DFT results

hydroxylated α-Al2O3(0001) with a bridging OH density of 15.3 nm⁻², band of the antisymmetric deformation of SiH3 bonded to O (2 modes per cell) at the reacting site after the step O-H* + SiH3(NSi2H6) → O-SiH3* + disilazane, slab model with a cell area of 1.4 nm² by r2SCAN+rVV10 (remark: such values missed their lab check in r2SCAN+rVV10; the product may have lower forms) -> harmonic wavenumber of the lowest mode in the band 953 cm⁻¹, highest harmonic normal-mode frequency within the band 966 cm⁻¹
Nb [Im-3m], In on a lattice site by r2SCAN meta-GGA -> point-defect relaxation volume from a 216-site supercell calculation 3.0 Å3, shortest defect–Nb distance 2.95 Å, Bader charge on the In point-defect atom -0.76 e
fragmentation of an isolated SiCl2(NH2)2 molecule into SiCl2(NH2)⁻ and NH2 upon electron attachment by ωB97M-V//ωB97X-D3(BJ) (remark: not checked against measurements) -> thermochemical reaction threshold ΔE(0 K) 2.48 eV
a-SiO2 (4.1 OH/nm²), reaction [C4H10O2Si]H* + HfCp(NMe2)3 → [C4H10O2Si]Hf(C5H5)(NMe2)2* + HNMe2 (HfCp(NMe2)3 = (cyclopentadienyl)tris(dimethylamido)hafnium) at a full inhibitor layer of butyltrihydroxysilane (bound by Si(nBu)(OH)3 + H* → SiC4H11O2* + H2O; 2.8 per nm²), less one molecule per cell,, 1.45 nm² periodic slab model by ωB97M-V//r2SCAN+rVV10 (remark: not checked against measurements; one patch of a glass that a learned potential made; the slab has a lower form) -> apparent activation energy relative to the separated reactants -1.00 eV, reaction energy to the adsorbed products, relative to the separated reactants -2.21 eV, overall energy change of reaction from isolated reactants to isolated products -1.53 eV
clean NiSi(010) slab (Miller indices referred to the Pnma cell with b shortest), surface Ni atom (bonded to 4 Si, and to C and Ga of the adsorbate; 0.5 Å above the adsorbate-free surface's top heavy atom) beside intact adsorbed GaMe3, adsorbed at a surface density of 0.89 × 10¹⁴ per cm² by RPBE ΔSCF on r2SCAN+rVV10 geometries (remark: its lab check passed, but had no case like this; the thin slab distorts; the surface is metastable, as it has a lower form; its calibration, in a metal, may not carry over; at best metastable, as a reacted form is lower) -> Ni 2p3/2 binding energy (referenced to the Fermi level, calibrated to one measured line) 853.01 eV
alpha-GeTe [R3m], substitutional Nb on the Ge site by r2SCAN+rVV10 with HSE06 band edges (remark: a charge may not be stable; this method missed its lab check on levels) -> zero-phonon line for electron capture in charge state +1 0.50 eV, reorganization energy for electron capture by the q = +1 defect 0.10 eV, PL band width W(300 K) for electron capture by the +1 state 0.17 eV
the intermediate in the aqueous cleavage of the Si-H bond of Si(BH3⁻)(SiH3)(OH)-H (a cluster model of silicon with boron) by F⁻, 3 further explicit waters, etchant at 1 mol/L, associative path; at this point: adduct by ωB97M-V/SMD//B3LYP-D4 (remark: continuum solvation is poor at so high a charge) -> WBI of the Si–H bond to the leaving group 0.64, IAO charge on the central Si atom 0.96 e, IAO charge on the leaving H -0.34 e, Wiberg bond index of the newly formed Si–F bond 0.34
non-crystalline In–Ga–Zn oxide with [In]:[Ga]:[Zn] = 5:1:6, O atom (bonded to 2 In and 1 Zn at 1.92 to 2.10 Å), defect-free, melt-quenched sample 2 by r2SCAN with semicore states (remark: such values missed their lab check; a learned potential made the glass; the sign means little, as η is near 1) -> oxygen-17 quadrupolar coupling C_Q 4.09 MHz